First-principles data

| formula | case | theory | remark | result |
|---|---|---|---|---|
| amorphous SiO2 with 4.1 F per nm² | etch step (*O)SiF3 + HF(g) + HF(g) → *OH + HF(g) + SiF4(g) (HF breaking the last Si-O back bond, with a second HF as the proton's relay; once the site has reacted with 1 HF), at the Si that starts bonded to F at 1.56, F at 1.57, F at 1.57 and O at 1.61 Å, whose 1.61 Å bond breaks, 1.45 nm² cell | rev-vdW-DF2//r2SCAN+rVV10 | not checked against measurements; one patch of a glass that a learned potential made; one site of one small amorphous model; the surface is metastable, as it has a lower form | co-adsorption energy of the two reactant molecules (negative if bound) -0.62 eV; E$_{rxn}$ (non-interacting products minus non-interacting reactants) -0.24 eV; net energy change from separated reactants to separated products at the best site located -0.30 eV; adsorbed product complex energy with respect to the isolated reactants -0.83 eV; energy cost of releasing both volatile products from the surface into the gas phase 0.59 eV |
| Si(100)-(2×1), with one H on each dimer atom | etch step (*O)2(*SiH)SiF + HF(g) + H2O(g) → (*O)2SiF2 + *SiH2 + H2O(g) (HF breaking the Si-Si dimer bond, with H2O as the proton's relay; O inserted in two of its back bonds), 1.18 nm² cell | ωB97M-V//r2SCAN+rVV10 with a CCSD(T) cluster correction | not checked against measurements | co-adsorption energy of both molecules before reaction (negative if bound) -0.73 eV; energy of the separated products relative to the separated reactants -2.03 eV; final-state energy before desorption, relative to the separated reactants -2.26 eV; desorption energy (E$_{des}$) of the gas-phase product 0.23 eV |